Computed values

TiN (Fm-3m), (110) cleavage, cleaved between atomic layers 1.50 Å apart, each surface terminated by both Ti and N; r²SCAN; bonds cut per unit area of the cleavage plane: 31.6 per nm²; constrained (uniaxial-strain) modulus M normal to the plane: 564 GPa